DFT results

fluorinated (0001)-oriented α-Al2O3 slab with 15.3 F atoms per nm² in bridging positions, surface Al atom (bonded to 2 F and 3 O, and to N of the adsorbate; 0.8 Å below the adsorbate-free surface's top heavy atom; one of 2 alike) beside reacted NH (turned into FHN (with F from the slab, on Al)), coverage 0.73 per nm² by r2SCAN+rVV10 (remark: other products may be lower) => distance from Al to its nearest bonded F neighbour 1.76 Å, max. Al-F bond distance 1.77 Å, distance from Al to its nearest bonded O neighbour 1.91 Å, max. Al-O bond distance 1.95 Å, Al–N bond length to the adsorbate 1.89 Å